DFT results

DFT-PBEsol gives RbLaO2 [R-3m] a conduction-band effective mass of 0.68 m_0.

SCAN predicts that MgCdSn2P4 [I-4] has a conduction-band effective mass of 0.11 m_0.

rev-vdW-DF2 gives Pb3MgSnTe5 [R3m] a conduction-band effective mass of 0.16 m_0.

DFT-HSE06 predicts that CsRb2TlCl4 [P2/m] has a conduction-band effective mass of 0.68 m_0.

DFT-PBEsol gives YSbV2O8 [P2] a conduction-band effective mass of 2.48 m_0.

DFT-r2SCAN gives MgZn2In2O6 [R3m] a conduction-band effective mass of 0.23 m_0.

r²SCAN+rVV10 gives LiSnP [P3m1] (remark: doubtful) a conduction-band effective mass of 0.47 m_0.

DFT-PBEsol predicts that strontium hexafluoroplumbate (SrPbF6) [R-3m] has a conduction-band effective mass of 0.59 m_0.

TASK gives TiAuIn [F-43m] a conduction-band effective mass of 0.78 m_0.

r²SCAN+SOC gives Tl2CdGeS4 [I-42m] a conduction-band effective mass of 0.45 m_0.

DFT-r2SCAN predicts that MgZn3S3Te [P3m1] has a conduction-band effective mass of 0.20 m_0.

rev-vdW-DF2 gives Sr3Ca3GeS8 [R-3m] a conduction-band effective mass of 0.27 m_0.

r²SCAN-L predicts that ordered Cs1.5K0.5S [P-4m2] has a conduction-band effective mass of 0.38 m_0.

TASK gives ScBiO2I2 [P4mm] a conduction-band effective mass of 3.10 m_0.

DFT-PBEsol gives Pb2ClF5 [I4mm] a conduction-band effective mass of 0.46 m_0.

GLLB-SC predicts that Ba2TeCl2 [P-3m1] has a conduction-band effective mass of 0.59 m_0.